HSE06 (partly with r2SCAN force constants) + T-matrix and Boltzmann transport run on 4H-silicon carbide, tantalum substituting for carbon (Ta(C)), 4H, C(k) site, charge state +2, 1 unpaired electron, off-center Ta, free-carrier scattering neglected, defect concentration 1×10²⁰ cm⁻³, directionally averaged (remark: the same calculation in r2SCAN missed its lab check on dopants that give free carriers; the defect's scattering is probably a little low; leaves out scattering by the defect's spin or reorientation; from a small supercell, whose images affect the defect strongly) finished: lattice thermal conductivity at room temperature with a boundary scattering length of 20 nm = 20.3 W/(m K), lattice thermal conductivity at room temperature with a boundary scattering length of 100 nm = 35.3 W/(m K), lattice thermal conductivity at room temperature with a boundary scattering length of 1000 nm = 49.0 W/(m K)
DFT-PBEsol run on cation-codoped polar orthorhombic ZrO2 containing La (6.25% of cation sites) and W (3.12% of cation sites), zero stress, single Zr29La2WO64 SQS, homogeneous polarization switching via Pbcm, O ions crossing the cation planes (remark: the same calculation in r2SCAN+rVV10 missed its lab check; real films switch at far lower fields) finished: forward intrinsic coercive field (maximum-slope estimate from the switching path) = 14.5 MV/cm, homogeneous-switching coercive field from the path's steepest slope, backward = 14.4 MV/cm
HSE06 on r2SCAN+rVV10 geometries run on Al0.67Sc0.33N (wurtzite), Y content 16.7% of cation sites, (0001) film under +3% biaxial strain, one quasirandom Al24Sc16Y8N48 supercell, lowest of the unconstrained polarization-reversal paths found, 48 f.u. reversed (remark: not checked against measurements) finished: ferroelectric switching energy barrier = 21.9 meV per formula unit
DFT-PBEsol run on theta-Al2O3 [C2/m], S migration by the interstitial mechanism, path: the lowest for long-range travel along one line, charge -2 (remark: not checked against measurements) finished: lowest principal component of the activation elastic dipole tensor, transition state minus the orientation average of the ground state (positive if the crystal expands) = -14.1 eV, middle eigenvalue of ΔP = P_saddle − ⟨P_ground state⟩, with ⟨ ⟩ the average over orientations (positive for lattice expansion) = -0.6 eV, max. principal value of the migration dipole tensor, transition state minus orientational average of the ground state (> 0 for expansion) = 16.4 eV
DD-RSH-CAM run on luzonite Ga3AlAs4, niobium substituting for aluminum (Nb(Al)), ordered alloy finished: zero-phonon line energy E_ZPL for capture of an electron by the defect with charge +1 = 1.51 eV, reorganisation energy λ for electron capture by a centre of charge +1 = 0.12 eV, mean phonon energy of the q → q − 1 electron-capture transition with q = +1 = 27 meV, S (Huang–Rhys, lower bound) for e⁻ capture at q = +1 = 4.4, classical CC-diagram barrier to nonradiative electron trapping by a defect of charge +1 = 3.96 eV, E_em (radiative e⁻ capture, initial charge +1) = 1.38 eV
DFT-r2SCAN run on O interstitial in amorphous In-Ga-Zn-O (In:Ga:Zn = 4:2:3), q = -1, O bound to Zn (1.94 Å), In (2.19 Å) and In (2.32 Å) (remark: a learned potential made the glass; a lower form of another sort isn't counted; the holes would rather be in the valence band) finished: q_Bader of that O = -0.92 e
DFT-HSE06 run on alpha-quartz silicon dioxide, complex of carbon substituting for oxygen and a potassium interstitial (C(O)–K(i)), ground-state configuration in each charge state (remark: the supercell may bias an open shell's anisotropy; not checked against measurements) finished: ε(0/-1) − E_VBM at ΔV/V = -1.5% (hydrostatic) = 4.176 eV, ε(0/-1) − E_VBM at ΔV/V = +1.5% (hydrostatic) = 4.169 eV, (0/-1) charge transition level above the VBM at -2% biaxial strain in the (001) plane = 4.176 eV, (0/-1) charge transition level above the VBM at +2% biaxial strain in the (001) plane = 4.155 eV, defect level E(0/-1) − E_v in the most stable orientation, uniaxially stressed along [100] to -1% strain = 4.173 eV, defect level E(0/-1) − E_v in the most stable orientation, uniaxially stressed along [100] to +1% strain = 4.161 eV
rev-vdW-DF2//r2SCAN+rVV10 run on uncovered Al(111) surface, reaction GaMe3 → GaMe2* + Me* (dissociative adsorption), A = 1.10 nm² per surface cell (remark: r2SCAN+rVV10 missed its lab check on barriers) finished: E_a (relative to the adsorbed state) = 0.05 eV, saddle-point energy relative to the separated reactants = -0.51 eV, reverse activation energy = 0.18 eV, energetic span of the reaction path (largest rise from any state to a later one) = 0.05 eV
HISS run on Si vacancy with added 2 H near the interface of nitrided SiO2 on 4H-SiC(11-20), distance 2.2 Å from interface 1 into 4H-SiC (remark: one site in one model; shallow levels aren't counted; the defect moves or rebonds away from this site; includes a wider rearrangement of the stack; a broken-symmetry spin state) finished: stable charge state q at E_F = E_V (4H-SiC) = 2 e, stable charge state at the CBM of 4H-SiC = -2 e
rev-vdW-DF2//r2SCAN+rVV10 run on ruthenium (10-10) surface, bare before adsorption, with 4.4 × 10¹⁴ Br atoms/cm² adsorbed, reaction 1/2 Br2(g) → Br(surface), surface area of 0.92 nm² per cell (remark: r2SCAN+rVV10 missed its lab check; r2SCAN+rVV10's magnetism here may be an artefact) finished: cumulative average reaction energy up to this coverage, starting from zero = -2.54 eV, mean ΔE_rxn from 2.2 nm⁻² up to this coverage = -2.56 eV
rev-vdW-DF2 run on Zr(C2H5)Br3* splitting into ZrBr3* and C2H5* on the (110) facet of D0₂₃-ZrAl3, Al-terminated finished: Zr-C bond length in the transition state (breaking bond) = 4.01 Å, imaginary frequency of the transition state (magnitude, rigid slab) = 75 cm^-1, net adsorbate charge at the transition state from Bader analysis = -1.38 e, ZPE(TS) − ZPE(reactant state) = -0.05 eV
DD-r2SCAN run on rutile stannic oxide [P4_2/mnm, tetragonal], mercury substituting for tin (Hg(Sn)), total spin moment of 1 μB in the +1 charge state and 2 μB in the 0 charge state finished: donor level (+/0) above E_v = 0.94 eV, donor ionization energy (+/0) = 3.05 eV